First-principles data

Sn on Si's site next to interstitial Li in α-quartz SiO2 (P3221) (charge 0, spin 1/2, about C1 symmetry) was studied in PBEsol on HSE06 geometries, where its total spin population on the Li atoms equals 0.00 electrons, its total spin population on the O atoms equals 0.55 electrons, its total spin population on the Si atoms equals 0.02 electrons and its total spin population on the Sn atoms equals 0.43 electrons.